DFT results

- VNiO4 [C2/m], -1.5% uniaxial strain along [010]: r2SCAN meta-GGA net moment 0.17 μB/atom
- Ag3CrTe4 [P-43m]: TASK net moment 0.14 μB/atom